Calculated properties

HSE06-D3(BJ)//r²SCAN+rVV10 gives the reaction O-H* + Ru(acac)2(CO)2 → O-Ru(acac)(CO)2* + Hacac (Ru(acac)2(CO)2 = bis(acetylacetonato)dicarbonylruthenium) at a full inhibitor layer of acetic acid (bound by AcOH + OH* → C2H3O2* + H2O; 3.4 per nm²) on non-crystalline SiO2 with 4.1 surface OH groups per square nanometer (surface cell area 1.45 nm²) (remark: not checked against measurements; from a constrained structure, not a true saddle; one patch of a glass that a learned potential made; other bonds change too; the slab has a lower form) a transition-state energy (relative to the separated reactants) of 1.39 eV and a shift of the transition-state energy by the inhibitor (inhibited less uninhibited surface, each at its best site) of 1.79 eV.
r²SCAN+rVV10 gives the reaction RuO4 → RuO3* + O* at a full inhibitor layer of thiophene (bound by thiophene → C4H4S*; 2.5 per nm²) on Ru (0001), bare (surface cell area 1.57 nm²) (remark: not checked against measurements; an unconfirmed saddle) a transition-state energy (relative to the separated reactants) of -2.63 eV, an activation barrier (from the adsorbed state) of 0.36 eV and a shift of the transition-state energy by the inhibitor (inhibited less uninhibited surface, each at its best site) of 2.63 eV.